Computed values

- SnGeBi2Sb2Te8 [Cm, No. 8]: PBE+D3(BJ) SnGeBi4Te8–SnGeSb4Te8 mixing energy (Cm endmembers as reference) 2.837 meV/atom